GaMoO4 (C2/m) | r²SCAN+rVV10 | net moment 0.00 μB/atom
Dy3BiGe3S12 (#9) | r²SCAN (remark: 4f moments left out) | net moment 0.00 μB/atom
CaBiO2Br (#12) | r²SCAN+rVV10 | net moment 0.00 μB/atom
NaGaBrCl3 (#8) | r²SCAN+rVV10 | net moment 0.00 μB/atom
Ba2SrAsN (#63) | HSE | net moment 0.00 μB/atom
LuCuTe2 (P2/m) | r²SCAN+rVV10 | net moment 0.00 μB/atom
RbKCu4Si2 (R-3m) | r²SCAN | net moment 0.00 μB/atom
Rb2TeS2 (Imm2) | r²SCAN+rVV10 | net moment 0.00 μB/atom
N-phase sodium niobate | r²SCAN+rVV10 | net moment 0.00 μB/atom
Cs5Ag2Cl4 (I4/mmm) | vdW-DF3-opt2 | net moment 0.00 μB/atom
Li2CuCoO4 (#74) | r²SCAN+U | net moment 0.00 μB/atom
PrSbTe (P4/nmm) | r²SCAN+rVV10 (remark: 4f moments left out) | net moment 0.00 μB/atom
Pd2B (#58) | r²SCAN | net moment 0.00 μB/atom
Rb4OBr2 (#139) | r²SCAN | net moment 0.00 μB/atom
sodium hexafluorogallate (#12) | r²SCAN+U | net moment 0.00 μB/atom
La2CuPdO2 (R3m) | GGA-PBE | net moment 0.00 μB/atom
calcium pyrotantalate (#4) | r²SCAN | net moment 0.00 μB/atom
InMoS2 (#187) | vdW-DF3-opt2 | net moment 0.00 μB/atom
Li2MgHgB2 (#156) | r²SCAN | net moment 0.00 μB/atom
CaAuIn (#216) | GGA-PBE | net moment 0.00 μB/atom
Ba3SrSn3Si (#25) | GGA-PBEsol | net moment 0.00 μB/atom
Th2SbTe (#225) | r²SCAN+rVV10 | net moment 0.00 μB/atom
CaLa2Te4 (#122) | r²SCAN+rVV10 | net moment 0.00 μB/atom
YOs4P12 (#204) | r²SCAN | net moment 0.00 μB/atom
Rb6Na2Sb2S9 (#164) | r²SCAN | net moment 0.00 μB/atom
K3BeZn2Sb3 (P-62m) | r²SCAN | net moment 0.00 μB/atom
SrLaTl2 (#225) | GGA-PBE | net moment 0.00 μB/atom
CrB-type ThRu | rev-vdW-DF2 | net moment 0.00 μB/atom
ScZr (#227) | r²SCAN+rVV10 | net moment 0.00 μB/atom
NiSi2P3 (#119) | r²SCAN | net moment 0.00 μB/atom
ScRh6P4 (#174) | r²SCAN | net moment 0.00 μB/atom
MoPt (Pmma) | r²SCAN | net moment 0.00 μB/atom